tetragonal Nb4CrSi3 (I4/mcm); r2SCAN meta-GGA; 11 component of the elastic stiffness tensor in Voigt notation 355 GPa; 12 component of the elastic stiffness tensor in Voigt notation 122 GPa; 13 component of the elastic stiffness tensor in Voigt notation 92.3 GPa; 33 component of the elastic stiffness tensor in Voigt notation 364 GPa; 44 component of the elastic stiffness tensor in Voigt notation 90.6 GPa; 66 component of the elastic stiffness tensor in Voigt notation 141 GPa